monoclinic Sn2SSe3 (space group No. 7), 2D sheet, layer count 1; DFT-LDA (remark: doubtful); IP: 6.28 eV
monoclinic Sn2BiSb3Te8 (space group No. 6); SCAN (remark: doubtful: it includes the strain energy of another functional's geometry); formation energy from the elements: -0.03 eV/atom
Cu2ZnSnS4 (space group I-4), Ga substituting for Sn, 1 in 4; r²SCAN; energy of substitution: -0.78 eV
Hf5Nb3C8 (space group P4/mmm), P substituting for C (site 5 of 5), 12.5% P; GGA-PBEsol; unit-cell parameter a: 3.285 Å; lattice constant c: 18.39 Å; avg. dopant–NN distance (6 neighbors): 2.400 Å; lattice volume change on a per-atom basis: 5.655 %
RbO (space group Immm), (100) surface, 10.4 Å film; WC; CBM depth below vacuum: 1.02 eV
orthorhombic Zn2Zr4NiPdIn2 (space group No. 38); SevenNet-l3i5 (machine-learned potential) (remark: doubtful: it relaxed to a cell whose proportions differ from the given one's by over 8%); compression modulus: 97 GPa
monoclinic Sn3Si3Ge2 (space group No. 8); GGA-PBE; atomic volume: 26.8 Å³ per atom
rhombohedral KRbSn2O3 (space group No. 166); DFT-LDA (remark: doubtful); ε_s: 12.5
hexagonal WSeTe (space group No. 186), Sb at the Se position, 1/8 substitution; rVV10; unit-cell parameter a: 3.499 Å; lattice constant c: 13.61 Å; avg. dopant–NN distance (3 neighbors): 2.764 Å; lattice volume change on a per-atom basis: 0.926 %
tetragonal Pb2TiTaO6 (space group No. 123), neutral Pb vacancy, 30-atom simulation cell, with respect to the elemental phases; revPBE (remark: doubtful: it includes the strain energy of another functional's geometry); formation energy E_f: -1.51 eV
PtSe2, neutral Pt vacancy in a sheet, 36-atom cell, Se-rich; PET-OMAD-S (machine-learned potential); formation energy E_f: 2.28 eV
monoclinic Si2Se3S (space group No. 5); SevenNet-l3i5+D3(BJ) (machine-learned potential); formation energy from the elements: -0.50 eV/atom
α-quartz GeO2 (space group No. 154), (0001) facet, slab thickness = 5.7 Å; r²SCAN; CBM depth below vacuum: 5.79 eV
YGaN2 (space group P-4m2), neutral Ga vacancy, 32-atom cell; GGA-PBEsol; mean radial shift ⟨Δr⟩ of the defect's first neighbours (negative if inward): 0.609 Å; maximum atomic displacement in the host lattice: 0.617 Å
tetragonal MgHg4Te5 (space group No. 119), (100) facet, slab thickness = 9.2 Å; GGA-PBE; IP: 5.08 eV
triclinic W2MoGeSi5 (space group No. 1), Pb at the Ge position, 1/4 substitution; GGA-PBEsol; energy of substitution: 3.06 eV
trigonal TiSiC2 (space group No. 156), Ta at the Ti position (site 2 of 3), 1/9 substitution; DFT-LDA (remark: doubtful: it includes the strain energy of another functional's geometry); energy of substitution: 0.77 eV
D022 TaAl3, (100) facet, slab thickness = 7.7 Å; RPBE; density of states N(E) averaged over approximately E_F ± 0.2 eV: 0.507 states/eV per atom
TaN, (11-20)-oriented film, about 10 Å thick, with niobium in place of the outermost tantalum; r²SCAN; E_vac − E_F: 4.06 eV
rhombohedral MgZnSi2O6 (space group No. 146); GGA-PBE (remark: doubtful); lattice constant c: 13.87 Å
tetragonal BaCdPF (space group No. 129), (100) facet, slab thickness = 8.6 Å; BLYP (remark: doubtful: it includes the strain energy of another functional's geometry); specific surface energy: 0.55 J/m2
wurtzite ZnS (space group P63mc), (10-10) surface, 6.6 Å film; GGA-PBEsol; specific surface energy: 0.46 J/m2
Cs2PdHgI6 (space group I4/mmm); revTPSS (remark: doubtful: it includes the strain energy of another functional's geometry); formation energy from the elements: -0.90 eV/atom
rhombohedral ZnSiN2 (space group No. 160), (11-20) facet, slab thickness = 4.6 Å; vdW-DF-cx; CBM depth below vacuum: 4.46 eV
orthorhombic CaYPS (space group No. 47), neutral Ca vacancy, -1.6% biaxial strain in the (100) plane of the ordered structure, 32-atom supercell, referenced to the pure elements; GGA-PBEsol; formation energy E_f: 5.71 eV
monoclinic Ru2PtNi (space group No. 12), (010) facet, slab thickness = 8.1 Å; GGA-PBEsol; E_vac − E_F: 4.87 eV
ZrSnTe4 (space group P3m1), neutral Zr vacancy, 24-atom cell; PBE+D3(BJ); mean radial shift ⟨Δr⟩ of the defect's first neighbours (negative if inward): -0.145 Å; maximum atomic displacement in the host lattice: 1.245 Å
MgZnO2 (space group Pmc21), neutral Mg vacancy, 32-atom cell, from the pure elements; GGA-PBE; formation energy E_f: 8.12 eV
rhombohedral PbSnSe2Te (space group No. 160), neutral Te vacancy, supercell of 35 atoms; rVV10; density of states N(E) averaged over approximately E_F ± 0.4 eV: 0.535 states/eV per atom
G-phase MnAl12, Si at the Al position, 1/24 substitution; PET-OMat-S (machine-learned potential); energy of substitution: 0.32 eV
ZrAl3 (space group C2/m), Ga substituting for Al (site 3 of 3), 1 in 24; GGA-PBEsol; energy of substitution: -0.12 eV
karrooite (MgTi2O5) (space group No. 63), (001) facet, slab thickness = 10.1 Å; GGA-PBE; specific surface energy: 1.06 J/m2